First-principles data

According to r2SCAN+rVV10, the (10$\bar{1}$) facet of As$_{16}$S$_{17}$ (space group P2) has a surface energy of 0.16 J/m². At the r²SCAN level, the (116) facet of ZnTi$_{4}$Si$_{7}$ (space group I$\bar{4}$m2) shows a surface energy of 1.66 J/m². According to r²SCAN, the (10$\bar{1}$0) facet of strontium zinc tantalate (Sr$_{3}$ZnTa$_{2}$O$_{9}$) (space group P$\bar{3}$m1) (remark: may be polar) has a surface energy of 1.77 J/m². According to r²SCAN, the (110) surface of Th3B2C3 (space group P2/m) has a surface energy of 1.12 J/m².